DFT results

Crystal	Symmetry	Case	Method	Result
FeCoNi2	P4/mmm	+2% biaxial strain in the (001) plane	DFT-LDA	net moment 1.33 μB/atom
β-cristobalite SiO2	I-42d, no. 122	uniaxial [110] strain of +1%	non-SCC DFTB (tight binding)	energy relative to the unstrained cell 0.214 meV/atom; uniaxial stress, positive in tension 0.489 GPa